r2SCAN meta-GGA run on CrGeO4 [I41md], (100) surface, 9.3 Å film finished: work function = 6.2 eV
WC run on CsPS₃ [Immm, orthorhombic] finished: calculated band gap = 1.6 eV
r2SCAN meta-GGA run on SrAu₂AgZn₂ [P3̄m1, trigonal], neutral Au on the Ag site, 36-atom cell, from the pure elements finished: defect formation energy = -0.2 eV
PET-MAD-S 1.6 (machine-learned potential) run on BaGa₂Ge₂ [Cmcm, orthorhombic] finished: bulk modulus = 52 GPa